Computed values

* amorphous indium germanium oxide (In:Ge = 5:1 in atomic ratio) with interstitial hydrogen, mean across sites: DD-PBE0 + transition-state theory with r2SCAN prefactors (remark: a learned potential made the glass; not checked against measurements; only 5 of 18 sites gave a value; in r2SCAN it would probably ionise first at some sites) log10 of the lowest-barrier hop's rate per second (charge -1, from H on metal to a hydroxyl, at 100 °C) 4.7, log10 of the lowest-barrier hop's rate per second (charge -1, from H on metal to a hydroxyl, at 250 °C) 6.9, log10 of the lowest-barrier hop's rate per second (charge -1, from H on metal to a hydroxyl, at 400 °C) 8.2
* Re [P63/mmc], C trapped at a vacancy, C next to 5 Re: r²SCAN Bader charge of C -1.15 e, Bader volume of C 9.2 Å³
* the reaction cyclo[CH2CH2CH2CH2CH2]* → cyclo[CH2CH2CH2CH2CH]* + H* on Si-terminated HfSi(210) (axes b < c < a): RPBE//rev-vdW-DF2 activation barrier from the adsorbed reactant 1.39 eV, energy of the transition state relative to the gas-phase reactant 1.46 eV
* initially clean GaN(10-10) after adsorption of 8.1 Cl atoms per nm², 0.99 nm² surface cell: HSE06//r2SCAN+rVV10 (remark: a rebuilt layer, which a real surface needn't reach) shift of the vacuum level from the unmodified surface (against the potential deep in the slab) 2.23 eV
* bare Pt(111), surface Pt atom (bonded to H and 9 Pt, and to Si of the adsorbate; 0.2 Å above the adsorbate-free surface's top heavy atom) beside reacted SiH(NMe2)3 (split into C6H18N3Si (on Pt) and H (on Pt)), coverage 0.94 per nm²: RPBE ΔSCF on r2SCAN+rVV10 geometries (remark: its lab check passed, but had no case like this; other products may be lower) core-level Pt 4f7/2 binding energy (from the Fermi level, calibrated to one measured line) 71.69 eV, core-level Pt 4f7/2 binding-energy shift (relative to the substrate's own line) 0.62 eV
* ScF3(100) surface at its five-coordinated site, reaction Sc(C2H5)2* + F* + C2H6(g) → Sc(C2H5)3* + HF(g) at a top Sc atom (originally bonded to 5 F), 1.62 nm² surface cell: r2SCAN+rVV10 (remark: not checked against measurements; includes a rearrangement of the surface) reaction energy of the ligand's uptake 3.17 eV
* MgO [Fm-3m], Ga on Mg's site next to a vacancy of Mg, charge +1, spin 1, about C2v symmetry, nucleus: O with 5 Mg at 2.14 to 2.23 Å, with the most spin, mean of 2 alike: r2SCAN on HSE06 geometries (remark: in a test radical the isotropic part was over 25% off the all-electron value) isotropic ¹⁷O hyperfine coupling a -39.4 MHz, axial ¹⁷O hyperfine coupling b (A∥ = a + 2b) -47.4 MHz
* amorphous oxide with a metal composition of In:Ga:Zn = 3:1:2, In atom (bonded to 6 O and 1 H; to 6 O without the defect; 2.07 Å from the defect) at an O vacancy holding two H (charge 0; as two H on metals; the missing O was bonded to 1 In and 2 Zn; nearest metals Zn at 2.0 Å, In at 2.0 Å, Zn at 2.3 Å, In at 3.2 Å and Ga at 3.5 Å): r²SCAN (remark: such values missed their lab check, which had only other elements; a learned potential made the glass) quadrupole coupling C_Q of ¹¹⁵In -280 MHz, field-gradient asymmetry η 0.64
* dicobalt hexacarbonyl tert-butylacetylene adsorbed on hydroxylated rutile SnO2(110), with 4.7 terminal OH and 4.7 bridging OH per nm², coverage 0.78 × 10¹⁴ cm⁻², molecular state: r2SCAN+rVV10 (remark: not checked against measurements; depends on the slab's thickness) adsorption energy (negative if bound) -0.95 eV
* INT1 of neutral hydrolysis of the Si-N bond in the Si₃N₄ cluster model Si(NH2)2(OH)-NHSiH3 in water, 1 further explicit water, in pure water, associative path; at this point: adduct: ωB97M-V/SMD//B3LYP-D4 Si-N Wiberg bond order (bond to the leaving group) 0.73, intrinsic atomic orbital charge on the central Si 1.78 e, intrinsic atomic orbital charge on the leaving N -1.19 e
* quartz (SiO2) [P3_221], vacancy-fluorine pair (v_O–F_O), total spin moment of 1 μB in the +2 charge state and 0 μB in the +1 charge state, with a metastable structure in the +1 charge state: DD-r2SCAN (remark: one charge is never the lowest (negative U); the pair isn't bound at some charges; such values missed their lab check) emission width at 0 K (electron capture at charge +2) 0.69 eV, emission width at 0 K (hole capture at charge +1) 0.61 eV
* free-standing (11-20) La2O3 slab (hexagonal, P-3m1) comprising 12 cation layers, hkl relative to a 3.9 Å × 3.9 Å × 6.1 Å cell, unpassivated: r2SCAN+rVV10 (remark: not checked against measurements) surface stress along the cell's 6.08 Å edge (positive if tensile) -0.31 N/m, surface stress perpendicular to the cell's 6.08 Å edge (positive if tensile) 1.47 N/m, magnitude of the shear surface stress along the cell's 6.08 Å edge 1.05 N/m